DFT results

1. VB3 (C2/m): LDA (remark: doubtful: it includes the strain energy of another functional's geometry) formation energy -0.59 eV per atom
2. Ta2NbW3Al2 (C2): r2SCAN formation energy -0.14 eV per atom
3. Co5Fe7Ni2 (P4/mmm, No. 123): LDA (remark: doubtful: it includes the strain energy of another functional's geometry) formation energy 0.12 eV per atom
4. Bi3PPd8 (Cm, No. 8): r2SCAN formation energy -0.29 eV per atom
5. AlC4Nb2Ti (C2/m, No. 12): r2SCAN+SOC formation energy -0.54 eV per atom
6. Ag3AuO6 (P1): LDA (remark: doubtful: it includes the strain energy of another functional's geometry) formation energy -0.23 eV per atom
7. Al3GaNi4Y8 (I4/mmm, No. 139): PBEsol formation energy -0.42 eV per atom
8. BaP2Pt2Y (P-3m1, No. 164): HSE06 (remark: doubtful: it includes the strain energy of another functional's geometry) formation energy -1.39 eV per atom